rev-vdW-DF2 gives the surface step H₂O* + I* → HI* + OH* on the Al-terminated (110) surface of D0_23 ZrAl₃ (remark: not checked against measurements) a reaction energy at infinite separation of the adsorbed species of 0.50 eV.

DFT-r2SCAN predicts that an O atom (bonded to 2 In and 2 Zn; to 1 In and 2 Zn without the defect; 3.47 Å from the defect) at an O vacancy (charge +2; the missing O was bonded to 2 In and 2 Zn; nearest metals In at 2.2 Å, Zn at 2.3 Å, Zn at 2.5 Å, In at 2.7 Å and Zn at 2.9 Å) in indium zinc oxide (amorphous, 1 In per 1 Zn) (remark: not checked against measurements; a learned potential made the glass; includes a lasting rearrangement of the glass; without the cell's charged background, about 0.2 eV higher per unit of positive charge; with the core hole its sign may differ) has an initial-state O 1s binding energy relative to the average for oxygen in the defect-free film of -0.07 eV and an O 1s binding energy shift without final-state effects, relative to the same atom in the absence of the defect of -0.15 eV.

LC-ωPBE-D3(BJ)/SMD//B3LYP-D4 gives the hydrolysis of the Si-Si bond in Si(OH)₃-SiH₂SiH₃ (a cluster model of silicon) in aqueous solution (associative reaction in pure water with 3 more waters included explicitly) (remark: this method missed its lab check; the change with temperature is unreliable) a log₁₀(k_TST/s⁻¹) per bond (pure H₂O, 80 °C) of -4.1 and a log₁₀(k_TST/s⁻¹) per bond (pure H₂O, 160 °C) of -2.6.

LAK on r²SCAN geometries predicts that GaN (P63mc) with Sn on 2.78% of the N sites (1.2×10²¹ cm⁻³) (periodic array of neutral dopants, at the undoped r2SCAN lattice, no spin-orbit coupling) (remark: not checked against measurements) has a host-core-aligned shift of the valence band maximum (VBM) with doping of -0.112 eV, a band-unfolding weight of the VBM state of 79 %, a projection of the VBM state onto Sn of 0.6 %, an exchange splitting of the valence band maximum (minority minus majority spin) of 0.014 eV, a host-core-aligned shift of the conduction band minimum (CBM) with doping of 0.067 eV and a remaining spectral weight at the bottom of the conduction band of 91 %.

DFT-r2SCAN gives interstitial C in ZrB2 (space group P6/mmm) (under 1 bar each of CH4 and H2, if no compound forms) (remark: not checked against measurements) a base-10 logarithm of the solid solubility of carbon at 100 °C in atoms per matrix atom of -68.8, a base-10 logarithm of the solid solubility of carbon at 400 °C in atoms per matrix atom of -35.8 and a base-10 logarithm of the solid solubility of carbon at 800 °C in atoms per matrix atom of -20.4.

DFT-r2SCAN predicts that a Ga atom (bonded to 4 O; 2.52 Å from the defect) at interstitial H (charge +1; as a hydroxyl; nearest metals Ga at 2.5 Å, Ga at 2.5 Å, Zn at 2.9 Å, In at 3.0 Å and In at 3.9 Å) in In-Ga-Zn oxide (amorphous, 1:2:1 metal atomic ratio) (remark: such values missed their lab check; a learned potential made the glass) has a ⁷¹Ga quadrupolar coupling constant C_Q of 21.1 MHz and a η_Q of 0.50.

DFT-r2SCAN gives cubic RuSi (space group Pm3̄m, No. 221) (pure shear stress on the (123) plane in the [111̄] direction) (remark: past the first instability in r2SCAN) an effective elastic constant of the slowest sound wave at shear strain γ = 14% of 47.5 GPa and an effective elastic constant of the slowest sound wave at shear strain γ = 21% of 13.6 GPa.

r²SCAN+rVV10 predicts that initially unpassivated gold (100) surface with fluorine adsorbed to an areal density of 8.9 atoms/nm² (1.34 nm^2 surface supercell) (remark: a rebuilt layer, which a real surface needn't reach) has a mean Bader charge of added F bonded to 2 Au of -0.60 e and a mean F-Au bond length for added F bonded to 2 Au of 2.180 angstrom.

DFT-r2SCAN predicts that a Zn atom (bonded to 4 O; 3.97 Å from the defect) at an O vacancy (charge +2; the missing O was bonded to 3 In and 1 Ga; nearest metals In at 2.2 Å, In at 2.3 Å, Ga at 2.4 Å, In at 2.5 Å and In at 3.3 Å) in In-Ga-Zn oxide (amorphous, 2:1:1 metal atomic ratio) (remark: such values missed their lab check; a learned potential made the glass) has a C_Q (e²qQ/h) of ⁶⁷Zn of 25.6 MHz and a η_Q of 0.16.

DD-RSH-CAM gives Feᵢ in cubic ordered AlSb₀.₁₂₅As₀.₈₇₅ (space group F4̄3m, No. 216) (alloy with ordered site occupancies) (remark: a lower state may be missing; a further charge may be stable; this method missed its lab check) a most positive thermodynamically stable charge state of 2 e and a minimum stable charge q_min of 0.00 e.

RPBE//rev-vdW-DF2 gives the reaction Mo(CH2CHCH2)Cp(CO)2* → Mo(CH2CHCH)Cp(CO)2* + H* on Mo(110) precovered with 9.1 CO per nm² (cell cross-section 1.75 nm^2) (remark: the reactant is unbound in this method, so this means little) an E_TS − E_IS, with the adsorbed reactant as initial state of 0.53 eV.

r²SCAN molecular dynamics gives one impact of a neutral 50 eV Ar atom on Si(100)-(2×1):Br with one Br per dimer Si atom (incident at 30° from the normal, on a line that passes 1.79 Å from Br 2.1 Å above the top and 1.40 Å from Si at the top, slab at 0 K, depths below the host's highest atom, negative above it) (remark: one trajectory, not a mean) a projectile KE after 26.7 fs of 43.64 eV, a projectile KE after 31.2 fs of 43.43 eV, a projectile KE after 47.9 fs of 14.12 eV, a projectile KE after 192.5 fs of 1.08 eV, a projectile KE after 322.7 fs of 1.41 eV and a projectile KE after 418.1 fs of 1.64 eV.

harmonic transition-state theory on RPBE//rev-vdW-DF2 gives the reaction CH3CH2CH3* → CH3CHCH3* + H* on Al-terminated Ni2Al3(10-11) (remark: the reactant is unbound in this method, so this means little) a decadic logarithm of the forward rate coefficient in s⁻¹ at 200 °C of 0.1, a decadic logarithm of the forward rate coefficient in s⁻¹ at 300 °C of 2.1 and a decadic logarithm of the forward rate coefficient in s⁻¹ at 400 °C of 3.5.

DFT-HSE06 gives O on N's site next to S on N's site in wurtzite AlN (space group P63mc) (charge +1, spin 1/2, about C1 symmetry, nucleus: O with 4 Al at 1.87 to 2.04 Å, part of the defect, 1.97 Å from the atom with the most spin) (remark: this charge is never the stable one) a p-projected spin magnetization within the atom's PAW sphere of 0.049 electrons.

HISS gives interstitial-type O defect near the boundary of non-crystalline Al₂O₃ on non-crystalline InGa₃Zn₂O₈ (2.9 Å into the amorphous Al2O3 from interface 2, bonded to 4 Al at charge +2, bonded to 3 Al at charge -2, Fermi level at the VBM of amorphous InGa3Zn2O8, against O2 molecules) (remark: one site in one model; the defect moves or rebonds away from this site; its depth differs with its charge; not checked against measurements) a formation energy of the -1 charge state of 3.71 eV.

DFT-r2SCAN gives a N_O-N_O pair in rhombohedral LaAlO₃ (charge +1, C1 symmetry, atom: one of the defect's two N, with 1 N, 2 Al and 4 La as neighbours) a largest principal self-force constant with all other atoms frozen of 31.2 eV/Å², a middle eigenvalue of the on-site force-constant matrix with all other atoms held fixed of 17.0 eV/Å² and a self-force constant along the softest principal axis with the rest of the lattice frozen of 8.50 eV/Å².

DFT-PBEsol predicts that Mn-doped wurtzite ZnO with Mn on 8.33% of cation sites (σ = 0, Zn₄₄Mn₄O₄₈ SQS (one configuration), homogeneous P reversal, wurtzite → h-BN-like → inverted wurtzite) (remark: not checked against measurements; a structure has almost no gap, so the k-mesh may be too coarse) has an energy barrier to polarisation reversal, ΔE_b of 113.2 meV per formula unit and an energy of the polarization-reversed state with respect to the starting state, for a fixed dopant arrangement of 0.0 meV per formula unit.

DFT-HSE06 gives substitutional Cl on the O site in amorphous In-Ga-O (In:Ga = 3:1) (n-type limit (E_F at the CBM), references ½Cl₂ and ½O₂) (remark: a learned potential made the glass; not checked against measurements; some sites trap no further electrons) a site-to-site variation (standard deviation) of ΔH_f for the defect with charge +1 of 0.30 eV.

PBEsol ΔSCF on r²SCAN+rVV10 geometries predicts that a C atom (in a molecule with no bond to the surface; bonded to 2 H, N and C; one of 2 alike) of intact adsorbed HNEt2 on SiO₂ (amorphous, 4.1 surface OH per nm²) (surface concentration Γ = 0.69 nm⁻²) (remark: not checked against measurements; one small patch, and a learned potential made the glass; the surface is metastable, as it has a lower form; at best metastable, as a reacted form is lower) has a core-level C 1s binding-energy shift (relative to C bonded to 2 H, N and C in gaseous HNEt2) of -0.18 eV.

DFT-HSE06 predicts that O vacancy with added S near the amorphous SiO₂/amorphous InGaZnO₄ interface (a-SiO₂ side of interface 1, d = 0.3 Å) (remark: one site in one model; shallow levels aren't counted; the passivant doesn't stay bonded at the defect; includes a wider rearrangement of the stack; a more oxidized form may be more stable; a charge that is stable in HSE06 wasn't tried in r2SCAN; its depth differs with its charge) has a thermodynamically stable charge state with E_F at the valence band maximum of amorphous InGaZnO₄ of 5 e and a stable charge state with the Fermi level at the conduction band minimum of a-InGaZnO₄ of 0.00 e.

DFT-HSE06 gives Tc on Sn's site in rutile SnO2 (space group P42/mnm) (charge +2, spin 1/2, about D2h symmetry, nucleus: Sn with 6 O at 2.04 to 2.14 Å, 3.21 Å from the atom with the most spin, mean of 2 alike) a Voronoi spin population of the atom of 0.017 electrons, a site-projected net spin of s character (PAW sphere) of 0.013 electrons, a p-projected spin magnetization within the atom's PAW sphere of 0.010 electrons, an atomic d spin population ρ_d (PAW sphere) of 0.004 electrons and an atomic f spin population ρ_f (PAW sphere) of 0.001 electrons.

G0W0 from r²SCAN + r²SCAN relaxation energies gives Re_Ti in macedonite (PbTiO₃) (remark: spin-orbit coupling matters here, and is left out; less sure for a partly filled d or f shell; the host's gap is unsure; not converged with the cell's size; not checked against measurements) a (2+/3+) thermodynamic transition level above the valence band edge of 1.47 eV.

HSE06 on r²SCAN geometries gives an O atom (bonded to 4 In; 2.72 Å from the defect) at an O vacancy holding one H (charge +1; as H on metal; the missing O was bonded to 4 In; nearest metals In at 2.2 Å, In at 2.2 Å, In at 2.5 Å, In at 2.6 Å and Ga at 3.6 Å) in indium gallium oxide (amorphous, 2 In per 1 Ga) (remark: such values missed their lab check; a learned potential made the glass) a ¹⁷O NMR quadrupolar coupling parameter C_Q of -2.98 MHz.

r²SCAN+rVV10 predicts that HfO₂ (polar orthorhombic Pca2₁) doped with La on 6.25% of the cation sublattice and charge-balanced by vacancies on 1.56% of O sites ((111) film, in-plane biaxial strain 0%, a single quasi-random Hf₃₀La₂O₆₃ configuration) has an average anion off-centring along the polar direction, relative to the fluorite sites of 0.276 angstrom.

CCSD(T)//ωB97X-D3(BJ) predicts that the vapor-phase conversion of GaH₂(C₂H₅) and SiH₄ into GaH₃ and SiH₃CH₂CH₃ by exchange of ligands (remark: not checked against measurements; its basis overbinds saddles with such heavy atoms, so the barrier is probably too low) has a H(TS) − H(separated reactants) at 298 K on the singlet (S = 0) surface of 108.2 kJ/mol.

PBEsol ΔSCF on HSE06 geometries predicts that a Ge atom (bonded to 4 Si at 2.40 to 2.60 Å; 2.2 Å from the defect's centre; 0.9 Å into the Si0.5Ge0.5 from the interface) at a Si vacancy (charge -2; 2.1 Å into the Si0.5Ge0.5 from the interface) in a stack of epi-Si₀.₅Ge₀.₅ on (001) Si with no strain relaxation (remark: atoms' shifts narrowly missed their lab check; one small model of the interface) has a Ge 2p binding energy shift with respect to the same atom without the defect of -0.73 eV, an initial-state part of the defect-induced Ge 2p BE shift (same atom, with vs. without the defect) of -0.64 eV and a final-state component of the Ge 2p CLS vs. the same atom in the defect-free cell of -0.09 eV.

PBE0-D3(BJ)//ωB97X-D3(BJ) gives the gas-phase dissociation BCl2(hmds) → BCl(hmds) + Cl (hmds: bis(trimethylsilyl)amido) (remark: not checked against measurements) a bond cleavage energy at 0 K of 4.86 eV.

DD-RSH-CAM gives Coᵢ in cubic ordered AlSb₀.₇₅As₀.₂₅ (space group P4̄3m, No. 215) (alloy with ordered site occupancies) a d_NN(Co–Al) at q = +2 of 2.81 angstrom, a d_NN(Co–Al) at q = +1 of 2.74 angstrom and a d_NN(Co–Al) at q = 0 of 2.74 angstrom.

RPBE//rev-vdW-DF2 gives the reaction Si₂H₆* → SiH₃SiH₂* + H* on Si-terminated PtSi(011) (axes b < a < c) precovered with 5.1 F per nm² (cell cross-section 1.58 nm^2) (remark: not checked against measurements; it may split as it lands) a reaction energy at infinite separation of the adsorbed species of 0.16 eV.

DFT-r2SCAN gives an O atom (neighbours Zn at 1.94 Å (which has 3 O), Ga at 1.97 Å (5 O), Zn at 2.10 Å (5 O), In at 2.20 Å (6 O); 3.04 Å from the defect) at an O vacancy with one H 3.5 Å away (charge 0; as H on metal; the missing O was bonded to 1 In, 1 Ga and 2 Zn; the metals nearest to the vacant site are Zn at 1.6 Å, Ga at 2.1 Å, Zn at 2.2 Å, Zn at 2.2 Å and Zn at 3.6 Å) in non-crystalline InGaZnO₄ (remark: not checked against measurements; a learned potential made the glass; this form is never the stable one in HSE06) an isotropic hyperfine interaction constant of the ¹⁷O nucleus of -13.7 MHz, a smallest-magnitude principal component of the oxygen-17 hyperfine interaction of -7.0 MHz, a ¹⁷O hyperfine coupling A_yy (intermediate-magnitude principal value) of -7.2 MHz and a ¹⁷O hyperfine principal value (largest in magnitude) of -26.9 MHz.

r²SCAN+rVV10 predicts that the band of the antisymmetric deformation of CH3 bonded to Al and Ru (2 modes per cell) at the reacting site after the step AlMe3 → AlMe2* + Me* on clean Ru(0001) surface (supercell cross-section 1.0 nm²) (remark: such values missed their lab check in r2SCAN+rVV10; the product may have lower forms) has a lowest harmonic frequency in the band of 1397 cm-1 and a max. harmonic freq. in the band of 1415 cm-1.

DFT-r2SCAN gives a Ga atom (bonded to 4 O; 3.20 Å from the defect) at an O vacancy (charge +2; the missing O was bonded to 3 Ga; nearest metals Ga at 2.1 Å, Ga at 2.5 Å, Ga at 2.8 Å, Ga at 3.1 Å and Ga at 3.2 Å) in indium gallium oxide (amorphous, 1 In per 5 Ga) (remark: not checked against measurements; a learned potential made the glass; without the cell's charged background, about 0.2 eV higher per unit of positive charge; with the core hole its sign may differ) an initial-state Ga 1s binding energy relative to the average for gallium in the defect-free film of 0.36 eV and a Ga 1s binding energy shift without final-state effects, relative to the same atom in the absence of the defect of -0.01 eV.